Calculated properties

[rev-vdW-DF2] HNEt2 adsorbed on bare Co(0001), coverage 1.19 per nm², intact: shortest N-Co bond length between adsorbate and surface = 2.14 Å